At the r2SCAN+U level, Li₄FeRh₅O₁₁ (space group P6₃/mmc) shows a heat of formation of -1.43 eV per atom.

According to r²SCAN, Ca2Ag2O3 (space group Cmme) (no spin) has a heat of formation of -1.80 eV per atom.

At the HSE level, Ac₄Ni₃Pt₂Hf₅Ge₄As₂F₁₀ (space group R3m) shows a heat of formation of -2.51 eV per atom.

At the r2SCAN+U level, Mg₇Fe₂₂O₄₀ (space group Cm) shows a heat of formation of -1.93 eV per atom.

According to r²SCAN, Gd₃O₄ (space group I4/mmm) has a heat of formation of -3.27 eV per atom.

According to r2SCAN+U, Magnéli phase tetravanadium heptoxide has a heat of formation of -2.51 eV per atom. Experiment gives it a formation enthalpy of -2663.6 kJ/mol (298 K).

According to r2SCAN+rVV10, FePb2Sb (space group C2/m) has a heat of formation of 0.05 eV per atom.

At the r²SCAN level, Sc₂Mn₃Co (space group Cmcm) shows a heat of formation of -0.16 eV per atom.

According to r²SCAN, Ca₄P₂Se (space group I4̄2d) has a heat of formation of -1.63 eV per atom.

At the r²SCAN level, HfSi₃ (space group Pmma) shows a heat of formation of -0.31 eV per atom.

According to r²SCAN, InSi₃N₅ (space group Cc) has a heat of formation of -0.88 eV per atom.

At the r2SCAN+rVV10 level, Sc₂Si₂N₄Se (space group Pbca) shows a heat of formation of -1.64 eV per atom.

According to r²SCAN, Ru₄As₃ (space group Pnma) has a heat of formation of -0.15 eV per atom.

According to r²SCAN, CdGa₄O₄ (space group P2₁/c) has a heat of formation of -1.49 eV per atom.

At the HSE level, CuHgO2 (space group C2/m) shows a heat of formation of -0.47 eV per atom.

According to r²SCAN, Ca2LaSnN (space group P4/mmm) has a heat of formation of -1.15 eV per atom.

At the r2SCAN+rVV10 level, KFe₂S₃ (space group Cmcm) shows a heat of formation of -0.90 eV per atom.

At the r²SCAN level, Ti₂Nb₃C (space group P1̄) shows a heat of formation of -0.35 eV per atom.

According to r²SCAN, SrCa2BiN (space group P4/mmm) has a heat of formation of -1.15 eV per atom.

At the r²SCAN level, yttrium zirconate (space group Cm) shows a heat of formation of -3.80 eV per atom. When Y2Zr2O7 (Fm-3m) is measured, the formation enthalpy is -985.18 kcal/mol, or -3.8838 eV/atom (298 K).

At the r2SCAN+rVV10 level, SnTeO4 (space group Pna21) shows a heat of formation of -1.42 eV per atom.

According to r²SCAN, Hf₂Sb (space group Pnnm) has a heat of formation of -0.53 eV per atom.

According to r2SCAN+rVV10, SnTaO₄ (space group C2) has a heat of formation of -2.51 eV per atom.

According to r²SCAN, Hf₃WN₆ (space group Pmn2₁) has a heat of formation of -1.32 eV per atom.

At the HSE level, GaVO4 (space group P3121) shows a heat of formation of -2.23 eV per atom.

At the HSE level, ReSiO₄ (space group C2/m) shows a heat of formation of -2.05 eV per atom.

At the r²SCAN level, Sr₂WO₄S (space group C2/c) shows a heat of formation of -2.72 eV per atom.

At the r²SCAN level, TiGa2Sn2 (space group Cmmm) (no spin) shows a heat of formation of -0.15 eV per atom.

At the r2SCAN+rVV10 level, Cu2TaO4 (space group Pnma) shows a heat of formation of -1.86 eV per atom.

At the r2SCAN+U level, FeMoO₃ (space group P3̄1c) shows a heat of formation of -1.73 eV per atom.

At the r²SCAN level, Hf₅C₂ (space group R3̄m) shows a heat of formation of -0.64 eV per atom.

At the r²SCAN level, Nb₂Se₃ (space group P6₃22) shows a heat of formation of -1.03 eV per atom.